Computed values

crystal & space group & case & method & remark & result \\
\hline
stannite-type SnCdCu2Te4 & - & Cd-site As, 1 of 4 replaced & HSE06 & - & substitutional energy 2.6 eV \\
InNiNb4C2(11-20) surface & P-6m2 & t_film = 4.7 Å & HSE06 & - & WF 3.9 eV \\
InZnLa2(1 1 0) surface & P4/mmm & t_film = 5.3 Å & r²SCAN & doubtful: the cells may differ in a second way, such as a distortion that only some of them made, so their differences needn't come from the stated change & WF 2.9 eV \\
Nb2CrRu & P4/mmm & (110) surface, 8.7 Å film & PBEsol & - & surface energy per unit area 2.9 J m⁻² \\
Sn5Ge3Si4 & P1 & neutral missing Si atom (next to 1 Si and 3 Sn), 24 atoms per supercell & r2SCAN+SOC & - & computed energy gap between occupied and unoccupied states 0.000 eV \\
CuMgCa & P4/nmm & neutral missing Ca atom, 48-site supercell, all Δμ = 0 relative to the elemental phases & SevenNet-l3i5 (machine-learned potential) & - & defect formation energy 1.4 eV \\
Tl2CaBr4(1 0 0) surface & C2/m & t_film = 12.2 Å & r2SCAN+SOC & - & valence band maximum below the vacuum level 6.5 eV \\
TiHfN2 & P63/mmc & neutral N interstitial, 32 atoms per supercell & PBEsol & - & D(E) averaged from about 0.4 eV below to about 0.4 eV above E_F 0.182 states/eV per atom \\
Al2Ga2NP3(0 1 0) surface & Cm & t_film = 9.1 Å & LDA & - & valence band maximum below the vacuum level 5.5 eV \\
In3As2Sb & Cmc21 & (110) surface, 8.6 Å film & HISS & - & electron affinity 3.7 eV \\
AlSc2YO6 & R3 & neutral missing Sc atom (site 2 of 2), 40 atoms per supercell & HSE06 & - & computed width of the largest electronic gap close to E_F 4.133 eV; computed energy gap between occupied and unoccupied states 1.817 eV; net μ_spin per cell 3 μB; largest atomic spin magnetic moment 0.526 μB \\
MoTaZr2C4 & P1 & Ta-site Sc, 1 of 4 replaced & HSE06 & - & D(E) averaged from about 0.4 eV below to about 0.4 eV above E_F 0.278 states/eV per atom \\
SnPd6Ca2 & P-3 & neutral interstitial O, 27 atoms per supercell & PBEsol & - & D(E) averaged from about 0.4 eV below to about 0.4 eV above E_F 0.457 states/eV per atom \\
HgCdTl4Se4 & P2/m & - & r²SCAN & - & electron effective mass m* 0.32 m_e \\
ZnNi4Y2As3 & C222 & Ni-site Co (site 2 of 3), 1 of 12 replaced & r²SCAN & - & substitutional energy 0.3 eV \\
Au2Ni7 & P-31m & Ni-site Pt (next to 6 Au and 6 Ni), 1 of 21 replaced & LDA & doubtful & net μ_spin per cell 12.18 μB \\
CoFe3Mn3 & R3m & - & PET-OMat-S (machine-learned potential) & not the ground state & frequency of the lowest Γ-point optical mode (negative values denote imaginary frequencies) 65.72 cm⁻¹ \\
Hf4C2AsS & P-6m2 & - & SevenNet-l3i5 (machine-learned potential) & - & average volume per atom 15 Å3/atom \\
ZnTeMoO6 & P21212 & atomically thin sheet, 1 layer thick & HSE06+D3 & - & computed band gap 4.3 eV \\
CaVO2 & C2/m & - & SCAN+rVV10 & - & largest atomic spin magnetic moment 2.447 μB \\
ZnCdTe2 & P3m1 & Zn-site Hg, 1 of 9 replaced & r²SCAN & - & substitutional energy 0.7 eV \\
Cs2TeO2F4 & C2/m & - & PBEsol & doubtful & reciprocal of the direction-averaged inverse hole effective mass 3.374 m_e \\
Zr2HfN & R-3m & - & r²SCAN & - & heat of formation -1.0 eV per atom \\
ReOCl4 & I4 & neutral missing O atom, 30 atoms per supercell & r²SCAN & - & net μ_spin per cell 7 μB; largest atomic spin magnetic moment 0.938 μB \\
SrPdAuAs2 & - & (100) film, about 9 Å thick (on the ordered crystal's own axes), with Ag for the outermost Au & PBEsol & - & computed band gap 0.0 eV \\
AlMo3V3(0 1 0) surface & P-1 & t_film = 11.3 Å & r²SCAN & - & mean nearest-neighbour distance 2.521 Å; distance between the top and bottom atomic planes of the slab 10.21 Å; minimum distance between any two atoms 2.365 Å \\
baryte (BaSO4) & - & (0 0 1) surface plane, t_film = 10.7 Å & HSE06 & - & electron affinity 1.0 eV \\
TaVO4 & C2/m & neutral interstitial F, 36 atoms per supercell & r²SCAN & doubtful & computed width of the largest electronic gap close to E_F 0.351 eV \\
EuGa2Al2 & I4/mmm & (100) surface, 8.4 Å film & PBEsol & - & mean nearest-neighbour distance 2.677 Å; distance between the top and bottom atomic planes of the slab 6.601 Å; minimum distance between any two atoms 2.483 Å \\
Rh6YSi4 & P-6m2 & Rh-site Fe (4-fold site), 1 of 18 replaced & HISS & - & D(E) averaged from about 0.4 eV below to about 0.4 eV above E_F 0.246 states/eV per atom \\
RbCl2(1 0 0) surface & I4/mmm & t_film = 6.7 Å & HISS & - & valence band maximum below the vacuum level 6.5 eV \\
In2Mg6N(1 1 1) surface & Fm-3m & t_film = 15.3 Å & HSEsol & - & D(E) averaged from about 0.2 eV below to about 0.2 eV above E_F 0.368 states/eV per atom \\